{"formula": "Nb8In", "sg": "I4/mmm", "xc": "r²SCAN", "plasma energy [eV]": 4.5, "root mean square Fermi speed [×10⁶ m/s]": 0.38, "coupling weighted logarithmic mean phonon energy [meV]": 14, "coupling weighted root mean square phonon energy [meV]": 17, "lambda times mean square phonon energy [meV²]": 270, "phonon energy below which half of lambda lies [meV]": 15}